Simulation summary

r2SCAN+rVV10 gives ordered Sn₀.₅Si₀.₅S₂ (C2/m, no. 12) a net magnetization of 0.00 μB per atom.

GGA-PBE predicts that Cs₃Cu₄Se₄ (C2/m, no. 12) has a net magnetization of 0.00 μB per atom.